Computed values

Within r2SCAN+rVV10, a freestanding (110)-oriented monoclinic ZrO2 (P21/c) thin film with a thickness of 8 cation layers (surface peroxide formed by adding 1 O to each face of the 39 Å² cell) (remark: not checked against measurements) is found to have a surface stress fxx (x along the 5.29 Å cell edge, tensile > 0) of -1.48 N/m, a surface stress τ transverse to the 5.29 Å unit-cell edge (τ > 0 tensile) of 2.72 N/m and an absolute value of the shear surface stress τxy with x parallel to the 5.29 Å lattice vector of 1.76 N/m.